hydroxylated (101) surface of α-cristobalite SiO2, 4.9 OH nm⁻², all single silanols, reaction O-SiMe2(NMe2)* + H → O-SiMe2* + HNMe2 (ligand's removal by a hydrogen atom; following O-H* + SiMe2(NMe2)2 → O-SiMe2(NMe2)* + HNMe2; the grafted Si is bonded to one O of the surface), A = 1.63 nm² per surface cell / r2SCAN+rVV10 (remark: the saddle covers only part of the step) / zero-point correction to the activation barrier (from the adsorbed state): 0.09 eV / zero-point correction to the transition-state energy (relative to the separated reactants): 0.12 eV
Si(100)-(2×1) with H-Si-Si-H surface dimers, reaction Si-H* + GaMe3 → Si-GaMe2* + CH4 (ligand exchange on a hydrogen-ended surface), A = 1.18 nm² per surface cell / r2SCAN+rVV10 / zero-point correction to the activation barrier (from the adsorbed state): -0.02 eV / zero-point correction to the transition-state energy (relative to the separated reactants): 0.02 eV / zero-point correction to the adsorption energy before reaction: 0.04 eV / zero-point correction to the reaction energy (from the separated reactants to the separated products): 0.08 eV